formula  space group  system  lab value  theory  result
beryllium zinc sulfide Be<sub>2</sub>Zn<sub>5</sub>S<sub>7</sub>  R3m, #160  +3% biaxial strain parallel to (0001)  -  r2SCAN-L  computed min. direct gap 2.668 eV
Ca3FeNb2O9  P-3m1  at 12 GPa  -  r2SCAN  DOS within ~0.4 eV of E<sub>F</sub> 0.131 states/eV per atom; degree of spin polarisation around E<sub>F</sub> -91.70 %; largest atomic spin magnetic moment 3.744 Bohr magnetons
NbNa<sub>3</sub>Se<sub>2</sub>Te<sub>2</sub>  Fmm2, #42  -  -  PET-OMat-S (machine-learned potential)  formation energy per atom -0.81 eV atom⁻¹
FeCo<sub>3</sub> intermetallic  P4/mmm, #123  -  -  PBEsol  DOS within ~0.2 eV of E<sub>F</sub> 1.056 states/eV per atom; degree of spin polarisation around E<sub>F</sub> -72.33 %; largest atomic spin magnetic moment 2.660 Bohr magnetons
P<sub>4</sub>SeO<sub>7</sub>  P-1, #2  under an applied pressure of 6 GPa  -  HSE06+D3(BJ)  computed band gap E<sub>g</sub> 3.95 eV
RuCoPt2Al6  P3m1  -  -  SG4  DOS within ~0.2 eV of E<sub>F</sub> 0.576 states/eV per atom
La<sub>2</sub>Ag<sub>3</sub>Al intermetallic  Fmmm, #69  +2.25% [001]/[010] shear strain  -  HSE06  DOS within ~0.4 eV of E<sub>F</sub> 0.652 states/eV per atom
tricalcium aluminate  I4/mmm, #139  -  Ca3Al2O6 (cubic, Pa-3): refractive index = 1.71 (clinker mineral)  HSE06+BSE  E<sub>b</sub> (lowest direct exciton) 0.913 eV; BSE refractive index at 589 nm 1.873
W<sub>2</sub>N<sub>3</sub>Cl<sub>3</sub>  Pm, #6  -  -  r2SCAN+rVV10  formation energy per atom -0.55 eV atom⁻¹
BaCuSn<sub>3</sub> intermetallic  I4mm, #107  lattice parameters set to BaPdSn<sub>3</sub> values  -  PBEsol  DOS within ~0.2 eV of E<sub>F</sub> 0.268 states/eV per atom
Ag<sub>2</sub>Mn<sub>2</sub>AsS<sub>6</sub>  C2/m, #12  C2/m ordering, 56% unlike pairs  -  r2SCAN  DOS within ~0.4 eV of E<sub>F</sub> 0.275 states/eV per atom; degree of spin polarisation around E<sub>F</sub> 93.18 %
RhPdBi intermetallic  P4/nmm, #129  -  -  r2SCAN+rVV10  mean atomic volume 18.6 Å³ per atom
2H-barium nickelate  -  -  -  M06-SX  computed min. direct gap 3.807 eV
chalcopyrite CuBS<sub>2</sub>  -  -  -  PBEsol  mean atomic volume 13.7 Å³ per atom
ordered HgS<sub>0.75</sub>Se<sub>0.25</sub>  P-4m2, #115  -  -  B3PW91  computed band gap E<sub>g</sub> 0.52 eV
VPt4Si5  P3m1  -  -  WC  computed band gap E<sub>g</sub> 0.00 eV